DFT results

compound & space group & case & theory & remark & migration barrier within the (001) plane [eV] \\
\hline
MoSi2 & I4/mmm & Mn_i diffusion & PBEsol on r2SCAN geometries & not checked against measurements; a lower path may be missing & 2.04 \\